Simulation summary

Nb5Si3 (310) [I4/mcm] was studied in r²SCAN, where its surface energy γ equals 2.57 J m⁻².

Ba4P2O (100) [P2_1/c] was studied in r²SCAN, where its surface energy γ equals 0.46 J m⁻².

BaFe2Al9 (21-30) [P6/mmm] was studied in r²SCAN, where its surface energy γ equals 1.37 J m⁻².

The (10-14) surface of La2SnTe [R-3m] was studied in r²SCAN, where its surface energy γ equals 0.54 J m⁻².

Within r2SCAN+rVV10, Al2BiAs (100) [P-4m2] is found to have a surface energy γ of 0.69 J m⁻².

Within r²SCAN, Ti4V3Mn5 (311) [Amm2] is found to have a surface energy γ of 2.31 J m⁻².

Within r2SCAN+rVV10, BiSb3Te3 (0001) [R-3m] is found to have a surface energy γ of 0.16 J m⁻².

Within r²SCAN, YFe5Ga7 (001) [Imm2] is found to have a surface energy γ of 1.34 J m⁻².

Within r²SCAN, Rh5Pt4 (110) [I4/mmm] is found to have a surface energy γ of 2.31 J m⁻².

Ag2CdGeTe2Se2 (210) [C2] was studied in r²SCAN, where its surface energy γ equals 0.31 J m⁻².

Within r²SCAN, Y2Ge2O7 (100) [P2_1/c] is found to have a surface energy γ of 1.07 J m⁻².

SrNi2Al9 (30-31) [P6/mmm] (NM calculation) was studied in r²SCAN, where its surface energy γ equals 1.09 J m⁻².

inverse perovskite Er3InN (210) was studied in PBEsol, where its surface energy γ equals 1.64 J m⁻².

Within r²SCAN, the (010) surface of Nd2Pt3Sn5 [Cmc21] is found to have a surface energy γ of 0.76 J m⁻².

Na3HgF6 (01-15) [R3] was studied in r2SCAN+rVV10 (remark: perhaps lowered by a distortion), where its surface energy γ equals 0.43 J m⁻².

Within r2SCAN+rVV10, Li2ZnS2 (10-13) [P3m1] is found to have a surface energy γ of 0.57 J m⁻².

Within r²SCAN, Cu3Au-type HfRh3 (221) is found to have a surface energy γ of 2.51 J m⁻².

Within r2SCAN+rVV10, Ca2AsBr (0001) [R-3m] (remark: may be polar) is found to have a surface energy γ of 0.92 J m⁻².

Within r²SCAN, the (20-21) surface of CaCu2Al3 [P6/mmm] is found to have a surface energy γ of 1.28 J m⁻².

Cu2ZnSnTe2Se2 (-111) [P1] was studied in r2SCAN+rVV10 (remark: may be polar), where its surface energy γ equals 0.53 J m⁻².

tau-MnAl (110) [P4/mmm] was studied in r²SCAN, where its surface energy γ equals 1.79 J m⁻².

Within r²SCAN, Fe8Al (001) [I4/mmm] is found to have a surface energy γ of 2.27 J m⁻².

Li2Ba6Zn (001) [Fmmm] was studied in LDA, where its surface energy γ equals 0.40 J m⁻².

Within r²SCAN, the (101) surface of InAl2P3 [Cc] is found to have a surface energy γ of 0.93 J m⁻².

The (100) surface of YPd5Al2 [I4/mmm] was studied in r2SCAN+rVV10, where its surface energy γ equals 1.90 J m⁻².

CuTaO3 (010) [C2/m] was studied in r2SCAN+U, where its surface energy γ equals 0.96 J m⁻².

Within r²SCAN, YRh3 (11-24) [P6_3/mmc] is found to have a surface energy γ of 1.98 J m⁻².

AgCd2AlSe4 (101) [I-42m] was studied in r2SCAN+rVV10 (remark: may be polar), where its surface energy γ equals 0.67 J m⁻².

Within r²SCAN, the (10-18) surface of Sc3AgGa2 [P-3m1] is found to have a surface energy γ of 1.40 J m⁻².

The (001) surface of LiRhTiO4 [Imma] was studied in r²SCAN (remark: may be polar), where its surface energy γ equals 1.32 J m⁻².

kesterite Cu2ZnGeS4 (112) was studied in r²SCAN (remark: may be polar), where its surface energy γ equals 0.61 J m⁻².

The (010) surface of Sc2Cu3Al5 [Cmc21] was studied in r²SCAN, where its surface energy γ equals 1.51 J m⁻².